Calculated properties

NaMnSe2 (space group Pm)
functional: r2SCAN+rVV10
crystal density: 3.99 g/cm3
energy relative to competing phases: 190 meV atom⁻¹
cohesive energy of the solid: 3.32 eV atom⁻¹

Re₂W₂TiC₄ (space group R3̄m), no spin
functional: r2SCAN meta-GGA
crystal density: 14.27 g/cm3
cohesive energy of the solid: 7.56 eV atom⁻¹
N(EF): 0.413 per eV per atom